Within HSE06 hybrid DFT, a C_O-La_Hf pair in ordered Hf0.5Zr0.5O2 [Pc] (polar orthorhombic phase, Hf and Zr in alternate (001) planes, charge 0, spin 1/2, on the O site with 2 Hf and 2 Zr at a mean 2.19 Å, about C1 symmetry, nucleus: La with 7 O at 2.29 to 2.79 Å and 1 C at 2.58 Å, part of the defect, 2.58 Å from the atom with the most spin) (remark: this charge is never the stable one; the isotropic part lacks core polarization) is found to have an A_iso(¹³⁹La) of -17.9 MHz and a lanthanum-139 axial hyperfine parameter b (with A∥ = a + 2b) of 7.24 MHz.

Within HSE06 hybrid DFT, an Al_La-V_O pair in A-La2O3 (charge -1, spin 1/2, on the O site with 4 La at a mean 2.39 Å, about Cs symmetry, nucleus: La with 6 O at 2.35 to 2.86 Å, 3.83 Å from the atom with the most spin) (remark: hardly checked against measurements for such a metal; the orbital term is left out, and may be large; the isotropic part lacks core polarization) is found to have an A_iso(¹³⁹La) of 127 MHz and a lanthanum-139 axial hyperfine parameter b (with A∥ = a + 2b) of 5.81 MHz.

Within DD-PBE0 on HSE06 geometries, a F_O-La_Al pair in alpha-Al2O3 (charge 0, spin 1/2, about C1 symmetry, nucleus: La with 9 O at 2.15 to 3.05 Å and 1 F at 2.22 Å, part of the defect, 3.09 Å from the atom with the most spin) (remark: this charge is never the stable one; the isotropic part lacks core polarization) is found to have an A_iso(¹³⁹La) of 361 MHz and a lanthanum-139 axial hyperfine parameter b (with A∥ = a + 2b) of 38.3 MHz.